According to r2SCAN+rVV10, Li2InSn (P4/mmm) has a magnetization M of 0.00 μB/atom.
According to r2SCAN, Ge4O24Ti3Zr5 (C2) has a magnetization M of 0.00 μB/atom.
According to r2SCAN, NiSi2Y (Cmcm) has a magnetization M of 0.00 μB/atom.
According to r2SCAN, Li2YCu2Si2 (P63mc) has a magnetization M of 0.00 μB/atom.
At the PBEsol level, CCr3Ge (Cmcm) shows a magnetization M of 0.00 μB/atom.
According to r2SCAN+rVV10, Li5Pt2 (Ibam) has a magnetization M of 0.00 μB/atom.
At the r2SCAN+rVV10 level, PdTe6Y2 (C2/m) shows a magnetization M of 0.00 μB/atom.
According to r2SCAN+rVV10, Cl6PtTl2 (Fm-3m) has a magnetization M of 0.00 μB/atom.
At the r2SCAN+rVV10 level, α-AlF3 (R-3c) shows a magnetization M of 0.00 μB/atom.
According to PBE, AuLaPb2 (P4/nmm) has a magnetization M of 0.00 μB/atom.
At the HSE06+D3 level, C2H (R-3m) shows a magnetization M of 0.00 μB/atom.
According to r2SCAN+rVV10, CTc2 (P-3m1) has a magnetization M of 0.00 μB/atom.
According to r2SCAN, LiPbSc2 (I4/mmm) has a magnetization M of 0.00 μB/atom.
According to r2SCAN, Bi2Se3TeTl2 (R3m) has a magnetization M of 0.00 μB/atom.
At the r2SCAN level, BeCuZr (P63/mmc) shows a magnetization M of 0.17 μB/atom.
According to r2SCAN, BeCl4Li2 (I-4) has a magnetization M of 0.00 μB/atom.
At the r2SCAN level, ScPdZn (Cmcm) shows a magnetization M of 0.00 μB/atom.
At the r2SCAN level, Sr19V12O49 (P3) shows a magnetization M of 0.00 μB/atom.
According to r2SCAN+rVV10, BeF3Na (C2221) has a magnetization M of 0.00 μB/atom.
According to r2SCAN, Ni3Si10Tb2 (Cmmm) (remark: 4f moments left out) has a magnetization M of 0.00 μB/atom.
At the rev-vdW-DF2 level, Cl4Sn (P-43m) shows a magnetization M of 0.00 μB/atom.
At the r2SCAN level, AcPd3 (R-3m) shows a magnetization M of 0.00 μB/atom.
At the r2SCAN+rVV10 level, P2O3S2 (Pnn2) shows a magnetization M of 0.00 μB/atom.
At the r2SCAN+rVV10 level, Cl4Zr (P21/c) shows a magnetization M of 0.00 μB/atom.
According to r2SCAN, Sb3SiZr5 (P63/mcm) has a magnetization M of 0.00 μB/atom.
According to r2SCAN, chalcopyrite GaLiTe2 has a magnetization M of 0.00 μB/atom.
According to r2SCAN, KNbWO6 (P1) has a magnetization M of 0.00 μB/atom.
According to r2SCAN, Nd2O9Ti3 (C2/m) (remark: 4f moments left out) has a magnetization M of 0.00 μB/atom.
At the PBEsol level, SrNb2O5 (I41/amd) shows a magnetization M of 0.00 μB/atom.
At the r2SCAN level, BeSiTi (P-6m2) shows a magnetization M of 0.00 μB/atom.
At the r2SCAN level, AlC2KN4 (I4/mcm) shows a magnetization M of 0.00 μB/atom.
At the r2SCAN level, LiPd2Sr2 (Immm) shows a magnetization M of 0.00 μB/atom.